## oxygen-vacancy–nitrogen complex near the interface of an amorphous Al2O3 film on amorphous InGaZnO4, distance from interface 2 into the amorphous InGaZnO4: 2.5 Å
HSE results
remark: one site in one model; shallow levels aren't counted; the defect moves or rebonds away from this site; includes a wider rearrangement of the stack; a more oxidized form may be more stable
stable charge state q at EF = EV (amorphous InGaZnO4): 5 e

## the gas-phase ligand exchange TiHBr3 + SiH4 → TiH2Br2 + SiH3Br
ωB97X-D3(BJ) results
Ti-H bond length in the first product (bond formed by the reaction): 1.67 Å
Mayer bond order (MBO) of the newly formed Ti–H bond in the first product: 0.97
net atomic charge of Ti in the first product by Hirshfeld partitioning: 0.41 e
newly formed Si–Br bond distance in product 2: 2.21 Å
Mayer's bond order for the new silicon-bromine bond in the second-listed product: 1.13
q(Si) (Hirshfeld, second product): 0.31 e